Calculated properties

formula  space group  theory  remark  result
intermetallic TiOs3Be8  P3m1, trigonal  r2SCAN meta-GGA  -  nearest neighbours (Be–Be) 2.12 Å; nearest neighbours (Os–Be) 2.50 Å; nearest neighbours (Ti–Be) 2.56 Å
Na2Pr4O2Cl9  P21/m, monoclinic  HSE06 hybrid DFT  4f levels left out  calculated band gap 1.3 eV
Ti6NbIr5  Immm  r2SCAN meta-GGA  -  states at the Fermi level 0.45 per eV per atom
lithium indium tin selenide LiInSnSe4  I-4, tetragonal  r2SCAN + SOC  -  r2SCAN gap with the coupling 1.73 eV
BrF3  Cmc21, orthorhombic  r2SCAN+rVV10  -  nearest neighbours (Br–F) 1.76 Å
neptunium telluride NpTe3  Cmcm, orthorhombic  HSE06 hybrid DFT  -  calculated band gap 0.0 eV
C16H20O3  P-1, triclinic  HSE06 hybrid DFT  -  calculated least direct gap 2.96 eV; calculated band gap with spin-orbit coupling 2.86 eV
intermetallic HoPdAl  Pnma, orthorhombic  r2SCAN meta-GGA  -  unscreened plasma energy of free electrons 3.66 eV; least unscreened plasma energy over polarisations 2.89 eV; lowest plasmon 14.40 eV; plasmonic quality −ε1/ε2 at 633 nm 0.21; sunlight absorbed by an opaque piece 40 %; daylight through a 10 nm film 24 %
rubidium lithium indium hydride Rb2LiInH6  Fm-3m, cubic  HSE06 hybrid DFT  -  calculated least direct gap 2.52 eV; calculated band gap with spin-orbit coupling 2.04 eV
Cs2Er2US6  C2/m  r2SCAN+rVV10  4f levels left out  energy above hull 0.0 meV/atom; density 5.08 g/cm³; net moment without 4f moments 0.00 μB per formula unit; formation energy with spin-orbit coupling -2.071 eV/atom
intermetallic Fe4Pt5  I4/mmm, tetragonal  r2SCAN meta-GGA  -  interband ε2 (3 eV) 17; interband ε2 (5 eV) 6.3
yttrium zirconium niobium nitride Y3Zr3NbN8  R-3m, rhombohedral  r2SCAN meta-GGA  -  colour CIELAB (L*) 46; colour CIELAB (a*) -1; colour CIELAB (b*) -26; colour CIELAB (C*) 26